{"formula": "bare (111)-oriented copper surface", "case": "C atom (in C2H4; bonded to 2 H and C, and to Cu of the surface; one of 2 alike) of the adsorbed product of the step Et* → CH2=CH2* + H* (earlier: Et is adsorbed alone), coverage 1.14 per nm²", "xc": "r²SCAN+rVV10", "remark": "the product may have lower forms", "shortest C–H bond length [Å]": 1.08, "distance from C to its farthest bonded H neighbor [Å]": 1.09, "d_C-C [Å]": 1.38, "C–Cu bond length to the surface [Å]": 2.19, "height h above the top non-H atom of the adsorbate-free slab [Å]": 2.3}
{"formula": "TiO2(110) (rutile, clean surface)", "case": "C atom (in CH3O; bonded to 3 H and O) of the adsorbed product of the step MeOH → OMe* + H* (MeOH dissociates at a bond to H), coverage 0.87 per nm²", "xc": "r²SCAN+rVV10", "remark": "the product may have lower forms", "shortest C–H bond length [Å]": 1.09, "distance from C to its farthest bonded H neighbor [Å]": 1.10, "interatomic distance between bonded C and O atoms [Å]": 1.41, "height h above the top non-H atom of the adsorbate-free slab [Å]": 1.7}
{"formula": "amorphous HfO2 with 6.7 OH per nm²", "case": "C atom (in C6H18N3Zr; bonded to 3 H and N; one of 6 alike) of the adsorbed product of the step O-H* + Zr(NMe2)4 → O-Zr(NMe2)3* + HNMe2, coverage 0.84 per nm²", "xc": "r²SCAN+rVV10", "remark": "one small patch, and a learned potential made the glass; the product may have lower forms", "shortest C–H bond length [Å]": 1.09, "distance from C to its farthest bonded H neighbor [Å]": 1.10, "interatomic distance between bonded C and N atoms [Å]": 1.45, "height h above the top non-H atom of the adsorbate-free slab [Å]": -0.3}
{"formula": "hydroxylated monoclinic ZrO2(-111), with 4.5 bridging OH per nm²", "case": "C atom (in C12H29N3Ta; bonded to 2 H, N and C; one of 4 alike) of the adsorbed product of the step O-H* + Ta(NtBu)(NEt2)3 → O-Ta(NtBu)(NEt2)2* + HNEt2, coverage 0.75 per nm²", "xc": "r²SCAN+rVV10", "remark": "the product may have lower forms", "shortest C–H bond length [Å]": 1.09, "distance from C to its farthest bonded H neighbor [Å]": 1.10, "interatomic distance between bonded C and N atoms [Å]": 1.47, "d_C-C [Å]": 1.53, "height h above the top non-H atom of the adsorbate-free slab [Å]": 1.7}